DFT results

The (101̄1) facet of Pd-Ir compound PdIr [R3̄m, no. 166] (7.1 Å slab) was studied in PET-MAD-S 1.6 (machine-learned potential), where its surface energy equals 2.2 J/m2.
Experiment gives the (110) surface of InP (F-43m) a surface energy of 0.86 J/m² ((110) face, fracture surface energy). Within DFT-PBEsol, the (110) surface of zinc-blende InP [F-43m] (12.5 Å film) is found to have a surface energy of 0.7 J/m2.
The (110) facet of Ru-Cu-Al compound Ru₂Cu₃Al₅ [C2/m, no. 12] (4.0 Å slab) was studied in BLYP (remark: doubtful: it includes the strain energy of another functional's geometry), where its surface energy equals 1.3 J/m2.
The (100) facet of Mg-Hg compound MgHg₂ [I4/mmm, no. 139] (9.5 Å slab) was studied in DFT-PBEsol, where its surface energy equals 0.7 J/m2.
Within DFT-r2SCAN, the (112̄0) CSTi₂ surface [P6₃/mmc, no. 194] (6.3 Å slab) is found to have a surface energy of 2.4 J/m2.
Within PET-OMat-S (machine-learned potential), the (001) AsFe₂S₂Sb surface [P1̄, no. 2] (10.8 Å slab) is found to have a surface energy of 0.9 J/m2.
Within DFT-PBE, the (010) facet of titanium molybdenum silicide (TiMoSi₂) [P2₁/m, no. 11] (6.0 Å slab) (remark: doubtful: it includes the strain energy of another functional's geometry) is found to have a surface energy of 2.0 J/m2.
Within DFT (LDA), the (111) facet of Mg-Lu compound Mg₃Lu [Pm3̄m, no. 221] (5.2 Å slab) is found to have a surface energy of 0.9 J/m2.
Within DFT-PBEsol, the (110) CNNbZr surface [P4/mmm, no. 123] (6.7 Å slab) is found to have a surface energy of 1.7 J/m2.
The (11-20) surface of TaNbC2 [R-3m] (7.9 Å film) was studied in DFT-r2SCAN, where its surface energy equals 3.4 J/m2.
the (112̄0) ordered Hf₀.₂₅Zr₀.₇₅ surface [P6̄m2, no. 187] (4.8 Å slab) was studied in DFT-r2SCAN (remark: doubtful: it includes the strain energy of another functional's geometry), where its surface energy equals 1.8 J/m2.
Within MACE-MPA-0 (machine-learned potential), the (100) BS₃Sc surface [I4̄m2, no. 119] (5.1 Å slab) is found to have a surface energy of 0.8 J/m2.